At the r2SCAN+D3(BJ) level, rhombohedral ZrTeHBr (R3m, no. 160) (lattice fixed to that of ZrTeHI) shows an average nearest-neighbor distance of 2.530 Å and an average of the 6 shortest interatomic distances from the Br site of 2.859 Å. At the HSE level, Ba3N2 (R-3c) shows a theoretical direct band gap of 0.759 eV. According to r2SCAN+D3(BJ), NaLiCuPS4 (I-4) (+0.8% biaxial strain in the (001) plane) has a lowest optical phonon frequency at Γ (imaginary shown as negative) of 74.39 cm-1, a relative permittivity ε_r (electronic contribution, averaged over directions) of 5.170, a long-wavelength index of refraction (isotropic average) of 2.274 and a refractive index difference n_e − n_o of -0.025. According to PET-OMat-S (machine-learned potential), rhombohedral Mg2HgZn2S5 (R3m, no. 160) has an elastic stiffness constant C44 of 18.61 GPa, a Poisson's ratio (Hill) of 0.333, a longitudinal sound velocity v_l (polycrystalline) of 4.685 km/s, a shear sound speed (polycrystalline) of 2.344 km/s and a Debye temperature Θ_D from the average sound velocity of 276.8 K. According to SevenNet-l3i5 (machine-learned potential), tetragonal MgLiCuSnS4 (I-4, no. 82) (+1% (001) biaxial strain) has a lowest optical phonon frequency at Γ (imaginary shown as negative) of 78.49 cm-1. At the LDA level, BaSrZnAl (R3m) shows a density of states within about 0.2 eV of the Fermi energy of 1.026 states/eV per atom and an average Fermi velocity of 2.491 10⁵ m/s. According to GGA-PBEsol, TaCu2Al (P4/mmm) has a formation energy of -0.12 eV atom⁻¹. According to r²SCAN, orthorhombic Ti4Bi2Sb5As (Amm2, no. 38) (-1.2% (010) biaxial strain) has a mean atomic volume of 21.4 Å³/atom.